Simulation summary

electron-impact polar dissociation of La(NH2) gas to NH2⁻ + La⁺ was studied in ωB97M-V//ωB97X-D3(BJ) (remark: not checked against measurements; an atom's spin-orbit lowering may be too small), where its thermochemical threshold at 0 K equals 8.90 eV.
the gas-phase dissociative electron attachment e⁻ + NsBu2 → CH3CHNCH(CH3)CH2CH3 + C2H5⁻ (parent molecule: di-sec-butylaminyl radical) was studied in B2GP-PLYP-D3(BJ)//ωB97X-D3(BJ) (remark: not checked against measurements), where its thermochemical threshold at 0 K equals 1.00 eV.
Within PBE0-D3(BJ)//ωB97X-D3(BJ), the gas-phase dissociative ionization e⁻ + ZrMeCl2 → ZrCl2⁺ + CH3 + 2 e⁻ (remark: not checked against measurements) is found to have a thermochemical threshold at 0 K of 10.31 eV.
Within PBE0-D3(BJ)//ωB97X-D3(BJ), the gas-phase dissociative electron attachment e⁻ + BClI2 → BClI + I⁻ (remark: not checked against measurements) is found to have a thermochemical threshold at 0 K of 0.40 eV.
Within B2GP-PLYP-D3(BJ)//ωB97X-D3(BJ), the gas-phase dissociative ionization e⁻ + SnMe3(NMe2) → SnMe3 + NMe2⁺ + 2 e⁻ (remark: not checked against measurements; a ground state's spin is unsure; the ion is taken intact, though it has a lower isomer) is found to have a thermochemical threshold at 0 K of 11.56 eV.
Within PBE0-D3(BJ)//ωB97X-D3(BJ), dissociative electron attachment to gas-phase CrO2Br yielding CrO2⁻ + Br (remark: not checked against measurements) is found to have a thermochemical threshold at 0 K of 0.42 eV.
electron-impact ion-pair formation from gas-phase GeF2Cl giving GeFCl⁺ and F⁻ was studied in r²SCAN-D4//ωB97X-D3(BJ) (remark: not checked against measurements), where its thermochemical threshold at 0 K equals 10.52 eV.
the reaction NF2Br(g) + e⁻ → NF2⁺(g) + Br(g) + 2e⁻ was studied in B2GP-PLYP-D3(BJ)//ωB97X-D3(BJ) (remark: not checked against measurements), where its thermochemical threshold at 0 K equals 12.57 eV.
electron-impact ion-pair formation from gas-phase AlCl2(NC4H8) giving AlCl(NC4H8)⁺ and Cl⁻ (ligand: pyrrolidino) was studied in PBE0-D3(BJ)//ωB97X-D3(BJ) (remark: not checked against measurements), where its thermochemical threshold at 0 K equals 8.48 eV.
Within r²SCAN-D4//ωB97X-D3(BJ), the Mo(CO)5⁻ + N2 channel of dissociative attachment to Mo(CO)5(N2) in the gas phase (remark: not checked against measurements) is found to have a thermochemical threshold at 0 K of -1.22 eV.
the PtO2 + O⁺ + 2e⁻ channel in the electron ionization of gas-phase PtO3 was studied in B2GP-PLYP-D3(BJ)//ωB97X-D3(BJ) (remark: not checked against measurements), where its thermochemical threshold at 0 K equals 15.71 eV.
the fragmentation of gaseous Nb(SH)2 into Nb(SH) and SH⁻ upon electron capture was studied in CCSD(T)//ωB97X-D3(BJ) (remark: not checked against measurements), where its thermochemical threshold at 0 K equals 1.53 eV.
Within CCSD(T)//ωB97X-D3(BJ), the gas-phase dissociative electron attachment e⁻ + MoCl2(NCMe) → MoCl(NCMe) + Cl⁻ (NCMe: acetonitrile) (remark: not checked against measurements; some of this molecule's thresholds have a large triples correction; a ground state's spin is unsure) is found to have a thermochemical threshold at 0 K of 0.70 eV.
Within B2GP-PLYP-D3(BJ)//ωB97X-D3(BJ), the gas-phase dissociative electron attachment e⁻ + ZrCl(OMe)3 → Zr(OMe)3 + Cl⁻ (remark: not checked against measurements) is found to have a thermochemical threshold at 0 K of 1.71 eV.
the gas-phase dissociative electron attachment e⁻ + SiMeI2 → SiI2⁻ + CH3 was studied in CCSD(T)//ωB97X-D3(BJ) (remark: not checked against measurements), where its thermochemical threshold at 0 K equals 0.30 eV.
the gas-phase dissociative ionization e⁻ + WCp → W⁺ + Cp + 2 e⁻ was studied in B2GP-PLYP-D3(BJ)//ωB97X-D3(BJ) (remark: not checked against measurements; a ground state's spin is unsure; a structure keeps a stray imaginary mode), where its thermochemical threshold at 0 K equals 11.32 eV.
Within B2GP-PLYP-D3(BJ)//ωB97X-D3(BJ), the gas-phase ion-pair formation e⁻ + CH2SiMe3 → CH3Si(CH)(CH3)2⁺ (rearranged) + H⁻ + e⁻ (parent molecule: trimethylsilylmethyl radical) (remark: not checked against measurements) is found to have a thermochemical threshold at 0 K of 9.54 eV.
Within PBE0-D3(BJ)//ωB97X-D3(BJ), the gas-phase ion-pair formation e⁻ + ZnMe2(OMe2) → ZnMe(OMe2)⁺ + CH3⁻ + e⁻ (remark: not checked against measurements) is found to have a thermochemical threshold at 0 K of 8.38 eV.
Within r²SCAN-D4//ωB97X-D3(BJ), the reaction IrF2(NH2)(g) + e⁻ → IrF(NH2)⁺(g) + F(g) + 2e⁻ (remark: not checked against measurements) is found to have a thermochemical threshold at 0 K of 12.98 eV.
the gas-phase ion-pair formation e⁻ + ZrCl2Br2 → ZrCl2Br⁺ + Br⁻ + e⁻ was studied in r²SCAN-D4//ωB97X-D3(BJ) (remark: not checked against measurements), where its thermochemical threshold at 0 K equals 8.67 eV.
Within ωB97M-V//ωB97X-D3(BJ), the gas-phase dissociative electron attachment e⁻ + Ru(allyl)Cl(CO)3 → RuCl(CO)3 + allyl⁻ (remark: not checked against measurements) is found to have a thermochemical threshold at 0 K of 2.07 eV.
Within B2GP-PLYP-D3(BJ)//ωB97X-D3(BJ), the gas-phase dissociative electron attachment e⁻ + Ta(NtBu)(NMe2) → Ta(NMe2) + NtBu⁻ (remark: not checked against measurements; spin-contaminated) is found to have a thermochemical threshold at 0 K of 6.04 eV.
the reaction InCl(OH)2(g) + e⁻ → In(OH)2⁺(g) + Cl(g) + 2e⁻ was studied in PBE0-D3(BJ)//ωB97X-D3(BJ) (remark: not checked against measurements), where its thermochemical threshold at 0 K equals 11.41 eV.
Within B2GP-PLYP-D3(BJ)//ωB97X-D3(BJ), Cl⁻ production by DEA to gas-phase Ti(SiH3)Cl3 with Ti(SiH3)Cl2 as the neutral fragment (remark: not checked against measurements) is found to have a thermochemical threshold at 0 K of 0.94 eV.